Calculated properties

Calculations on O_1 on W(100) with transition-state theory on PBEsol with r2SCAN+rVV10's prefactor (remark: the same calculation in r2SCAN+rVV10 missed its lab check on barriers) yield a surface-diffusion hop rate per path, second-lowest-barrier direction, 25 °C of 9.6 s⁻¹, a surface-diffusion hop rate per path, second-lowest-barrier direction, 100 °C of 2700 s⁻¹, a surface-diffusion hop rate per path, second-lowest-barrier direction, 250 °C of 1.6e+06 s⁻¹ and a surface-diffusion hop rate per path, second-lowest-barrier direction, 400 °C of 5.8e+07 s⁻¹.